[PBEsol] Ti3RuCN3 [Pmm2]: enthalpy of formation = -1.18 eV per atom
[r²SCAN] TaTiSi2As2 [P4mm]: intrinsic resistivity at 300 K = 25.0 μΩ cm
[LDA] Ta3Zr2CN4 [P3m1]: enthalpy of formation = -1.35 eV per atom
[DD-PBE0] Rb4SSe [P4/mmm]: theoretical bandgap = 3.97 eV
[r2SCAN+SOC] ScAuZn2 [Fm-3m]: volume per atom = 16.0 Å^3/atom
[B3PW91] Sr2CdO3 [I4/mmm]: theoretical bandgap = 3.18 eV
[LDA] Sr2Au [Pnnm], -1.2% biaxial strain in the (010) plane: theoretical bandgap = 0.00 eV
[HSE06] Rb2CdSnCl6 [R-3]: theoretical bandgap = 2.98 eV